bimolecular gas-phase exchange TaBr5 + SiH2I2 → TaBr4I + SiH2BrI by PBE0-D3(BJ)//ωB97X-D3(BJ) (remark: not checked against measurements) => reaction enthalpy ΔH_r (298 K) 1.8 kJ/mol
the gas-phase insertion In(CH3)3 + SiHCl → In(SiHClCH3)(CH3)2 by r2SCAN-D4//ωB97X-D3(BJ) => reaction enthalpy ΔH_r (298 K) -254.7 kJ/mol
the gas-phase ligand exchange RuCl4 + SiH2Cl2 → RuHCl3 + SiHCl3 by PW6B95-D3(BJ)//ωB97X-D3(BJ) (remark: not checked against measurements; a ground state's spin is unsure) => reaction enthalpy ΔH_r (298 K) -70.2 kJ/mol
vapor-phase oxidative insertion of the acetylacetonate complex Cu(acac) into HCl yielding CuH(acac)Cl, acac: acetylacetonate by r2SCAN-D4//ωB97X-D3(BJ) (remark: the same calculation in ωB97M-V missed its lab check on transition metals' reaction enthalpies; a species has a lower, rearranged form; a species is a high-lying triplet, not what would really form) => reaction enthalpy ΔH_r (298 K) 44.7 kJ/mol
oxidative addition reaction Rh(CH2CHCH2)(CO)2 + CH4 → RhH(CH2CHCH2)(CH3)(CO)2 in the gas phase by ωB97M-V//ωB97X-D3(BJ) (remark: this method missed its lab check on transition metals' reaction enthalpies; a species has a lower, rearranged form) => reaction enthalpy ΔH_r (298 K) 112.6 kJ/mol, ΔG_rxn (100 °C, 1 bar) 166.8 kJ/mol, ΔG_rxn (200 °C, 1 bar) 181.1 kJ/mol, ΔG_rxn (300 °C, 1 bar) 195.1 kJ/mol, ΔG_rxn (400 °C, 1 bar) 208.8 kJ/mol
the gas-phase protolysis AlH(CH3)2 + HBr → AlH(CH3)Br + CH4 by CCSD(T)//ωB97X-D3(BJ) => reaction enthalpy ΔH_r (298 K) -169.5 kJ/mol
the gas-phase silylation Ni(tmeda)Cl2 + SiH4 → Ni(tmeda)(SiH3)Cl + HCl, tmeda: tetramethylethylenediamine by PBE0-D3(BJ)//ωB97X-D3(BJ) (remark: not checked against measurements) => reaction enthalpy ΔH_r (298 K) 133.2 kJ/mol
homogeneous gas-phase protolytic reaction between Nb(CH3O)5 and HI producing Nb(CH3O)4I and CH3OH by ωB97M-V//ωB97X-D3(BJ) (remark: this method missed its lab check on transition metals' reaction enthalpies) => reaction enthalpy ΔH_r (298 K) -27.8 kJ/mol, ΔG_rxn (100 °C, 1 bar) -31.3 kJ/mol, ΔG_rxn (200 °C, 1 bar) -32.3 kJ/mol, ΔG_rxn (300 °C, 1 bar) -33.1 kJ/mol, ΔG_rxn (400 °C, 1 bar) -33.8 kJ/mol